DFT results

Q: What does DFT-PBEsol give for the (001) surface of Mn2CuAs2O8 (P-1) (6.2 Å film)?
A: The total magnetic moment per atom is 0.69 μB/atom.

Q: What does MACE-MPA-0 (machine-learned potential) give for a substitutional La impurity at the Mo site in beta-molybdenum digermanide (sublattice concentration 1/9)?
A: The ΔE_sub is 1.31 eV.